According to RPBE//rev-vdW-DF2, the reaction Mo((CH3)3CN)2(N(CH3)2)2* → Mo((CH3)3CN)(N(CH3)2)2* + (CH3)3CN* on Mo(110) precovered with 4.6 H per nm² (1.75 nm² cell) has an activation energy from the adsorbed reactant of 0.31 eV, a transition-state energy relative to the gas-phase reactant of -0.01 eV and a change in transition-state energy from the clean surface, with both energies relative to the gas of 0.21 eV.
According to RPBE//rev-vdW-DF2, the reaction cyclo[C(CCH)CCHCHCH]* → cyclo[C(C)CCHCHCH]* + CH* on Ni/Si-terminated NiSi(111) (remark: a much lower path may exist) has an activation energy from the adsorbed reactant of 2.20 eV.
According to r²SCAN+rVV10//rev-vdW-DF2, CH3NH2* -> CH2NH2* + H* on IrSi(011) with Si termination, in the b < a < c setting (remark: the same calculation in rev-vdW-DF2 missed its lab check) has an activation energy from the adsorbed reactant of 1.67 eV and a transition-state energy relative to the gas-phase reactant of -0.15 eV.
At the RPBE//rev-vdW-DF2 level, the reaction Ti(CH3CH(CH3)O)2(NH)* → Ti(CH3CH(CH3)O)2* + NH* on N/Ti-terminated TiN(100) shows an activation energy from the adsorbed reactant of 2.52 eV.
At the rev-vdW-DF2 level, the reaction CH2N* → HCN* + H* on Al-terminated RuAl(100) (remark: this method missed its lab check) shows an activation energy from the adsorbed reactant of 1.71 eV.
At the RPBE//rev-vdW-DF2 level, cyclo[C(C(CH2)(CH3))CHCHC(CH3)CHCH]* → cyclo[C(C(CH)(CH3))CHCHC(CH3)CHCH]* + H* on Ru(0001) shows an activation energy from the adsorbed reactant of 0.46 eV and a transition-state energy relative to the gas-phase reactant of -0.67 eV.
At the r²SCAN+rVV10//rev-vdW-DF2 level, the reaction CH2C(C)N* → CH2CC* + N* on Al-terminated Al3Ta(110) (remark: the same calculation in rev-vdW-DF2 missed its lab check) shows an activation energy from the adsorbed reactant of 1.42 eV.
At the rev-vdW-DF2 level, Mo(NH2)Br_ads → MoBr_ads + NH2_ads on Mo2N(001) (β phase, Mo/N surface termination) (remark: this method missed its lab check; the program warned about an electronic state) shows an activation energy from the adsorbed reactant of 1.16 eV.
According to optB88-vdW//rev-vdW-DF2, the Cl-transfer step from adsorbed Al(CH3)3Cl to the Rh(111) surface, Al(CH3)3Cl* → Al(CH3)3* + Cl* (remark: the same calculation in rev-vdW-DF2 missed its lab check; a pose with a barely broken bond is lower; an earlier saddle may be higher; the saddle is mainly another motion than the bond's breaking; further bonds break past the saddle) has an activation energy from the adsorbed reactant of 0.39 eV.
According to rev-vdW-DF2, surface decomposition of SiBrI* to SiBr* + I* on the Si termination of TaSi2(10-12) (remark: this method missed its lab check) has an activation energy from the adsorbed reactant of 0.02 eV.
According to RPBE//rev-vdW-DF2, the reaction cyclo[CH2CH2CH2CH2CH]* → cyclo[CH2CH2CH2CHCH]* + H* on Si-terminated tetragonal MoSi2(112) (remark: the barrier may be too low, as DFT didn't follow the whole path) has an activation energy from the adsorbed reactant of 1.82 eV.
At the r²SCAN+rVV10//rev-vdW-DF2 level, the H-transfer step from adsorbed CH3NCH2 to the Cu(111) surface, CH3NCH2* → CH3NCH* + H* (remark: the same calculation in rev-vdW-DF2 missed its lab check) shows an activation energy from the adsorbed reactant of 0.98 eV and a transition-state energy relative to the gas-phase reactant of -0.01 eV.
According to optB88-vdW//rev-vdW-DF2, CNH* dissociation to NH* + C* on δ-Ni2Si(100) (Ni termination, b < a < c setting) (remark: the same calculation in rev-vdW-DF2 missed its lab check) has an activation energy from the adsorbed reactant of 1.90 eV.
According to rev-vdW-DF2, the Si-transfer step from adsorbed SiN(CH3)2 to the W(110) surface, SiN(CH3)2* → N(CH3)2* + Si* (remark: this method missed its lab check) has an activation energy from the adsorbed reactant of 0.45 eV.
According to rev-vdW-DF2, the dissociation step *SiF(CH3)2 → *SiFCH3 + *CH3 on the (111) facet of Ir (remark: this method missed its lab check) has an activation energy from the adsorbed reactant of 0.28 eV.
According to optB88-vdW//rev-vdW-DF2, the reaction Si3H8* → SiH3SiH2* + SiH3* on Si-terminated C49-TiSi2(021) (axes a < c < b) (remark: the same calculation in rev-vdW-DF2 missed its lab check; an adsorbate has partly split; further bonds break past the saddle) has an activation energy from the adsorbed reactant of 0.17 eV.
According to r²SCAN+rVV10//rev-vdW-DF2, surface decomposition of SiH2F2* to SiH2F* + F* on the Si termination of Mo3Si(110) (remark: the same calculation in rev-vdW-DF2 missed its lab check) has an activation energy from the adsorbed reactant of 0.73 eV and a transition-state energy relative to the gas-phase reactant of -0.92 eV.
According to r²SCAN+rVV10//rev-vdW-DF2, the surface reaction cyclo[CCCH2CHCHCHCHCH](ads) → cyclo[CCCH2CHCHCCHCH](ads) + H(ads) on IrAl(110) with mixed Al/Ir termination (remark: the same calculation in rev-vdW-DF2 missed its lab check) has an activation energy from the adsorbed reactant of 1.37 eV.
According to optB88-vdW//rev-vdW-DF2, the reaction Ni(tmeda)(C2H5)Cl* → Ni(tmeda)Cl* + C2H5* on Al/Ni-terminated NiAl(110) (tmeda: tetramethylethylenediamine) (remark: the same calculation in rev-vdW-DF2 missed its lab check) has an activation energy from the adsorbed reactant of 1.01 eV.
According to optB88-vdW//rev-vdW-DF2, the reaction Cu(hfac)2* → Cu(CF3C(O)CC(CF3)O)(hfac)* + H* on Al-terminated θ-CuAl2(001) precovered with 1.1 hfac per nm² (1.83 nm² cell, hfac: hexafluoroacetylacetonate) (remark: the same calculation in rev-vdW-DF2 missed its lab check on clean surfaces' barriers; the surface itself rearranges; the layer rearranges into a higher form than its reference, and a lower one may exist) has an activation energy from the adsorbed reactant of 2.59 eV, a transition-state energy relative to the gas-phase reactant of -3.76 eV and a change in transition-state energy from the clean surface, with both energies relative to the gas of 0.70 eV.
According to RPBE//rev-vdW-DF2, AlBr2I(a) → AlBr2(a) + I(a) on Al3Sc(111)-Al/Sc (remark: the saddle has no imaginary mode on a rigid slab) has an activation energy from the adsorbed reactant of 0.13 eV and a transition-state energy relative to the gas-phase reactant of -1.08 eV.
According to r²SCAN+rVV10//rev-vdW-DF2, the reaction cyclo[CH(SiI3)CHCHCHCH]* → cyclo[CH(SiI2)CHCHCHCH]* + I* on Co/Si-terminated CoSi(100) (remark: the same calculation in rev-vdW-DF2 missed its lab check; the barrier may be too low, as DFT didn't follow the whole path; the slab's lower magnetic state isn't used) has an activation energy from the adsorbed reactant of 0.34 eV and a transition-state energy relative to the gas-phase reactant of -2.20 eV.
At the r²SCAN+rVV10//rev-vdW-DF2 level, the elementary step Ta(HI)NI2(ad) → TaNI2(ad) + HI(ad) on ε-TaN(10-11) terminated by N atoms (remark: the same calculation in rev-vdW-DF2 missed its lab check; the saddle is mainly another motion than the bond's breaking; further bonds break past the saddle) shows an activation energy from the adsorbed reactant of 0.35 eV.
According to RPBE//rev-vdW-DF2, PO* + * → O* + P* on Al-terminated Al3Ti(110), with * a surface site (remark: the saddle is mainly another motion than the bond's breaking) has an activation energy from the adsorbed reactant of 0.15 eV.
At the r²SCAN+rVV10//rev-vdW-DF2 level, cyclo[C(CH2CH3)(SiH2)CHCHCHCH]* -> cyclo[C(CH2CH3)(SiH)CHCHCHCH]* + H* on Si-terminated CoSi2(111) (remark: the same calculation in rev-vdW-DF2 missed its lab check) shows an activation energy from the adsorbed reactant of 0.23 eV.
According to optB88-vdW//rev-vdW-DF2, surface decomposition of SiClI3* to SiI3* + Cl* on the Si termination of NiSi2(111) (remark: the same calculation in rev-vdW-DF2 missed its lab check; a lower path, on which other bonds change too, may exist) has an activation energy from the adsorbed reactant of 0.71 eV and a transition-state energy relative to the gas-phase reactant of -0.14 eV.
At the r²SCAN+rVV10//rev-vdW-DF2 level, the reaction Si(CH3)(N(C(CH3)(NCH3))(CH3))* → Me-amd* + SiCH3* on Ni(111) (Me-amd: N,N'-dimethylacetamidinate) (remark: the same calculation in rev-vdW-DF2 missed its lab check) shows an activation energy from the adsorbed reactant of 0.28 eV.
According to rev-vdW-DF2, the reaction RuCl(CO)3* → RuCl(CO)2* + CO* on Ru/Si-terminated CsCl-type RuSi(110) (remark: this method missed its lab check; the saddle has no imaginary mode on a rigid slab) has an activation energy from the adsorbed reactant of 0.22 eV.
According to r²SCAN+rVV10//rev-vdW-DF2, the reaction CH3CH(CH3)NCCHNC(C)CH3* → CH3CH(CH3)NCCHN* + CH3CC* on Al/Co-terminated CoAl(110) (remark: the same calculation in rev-vdW-DF2 missed its lab check; the program warned about an electronic state; the slab's lower magnetic state isn't used) has an activation energy from the adsorbed reactant of 0.73 eV.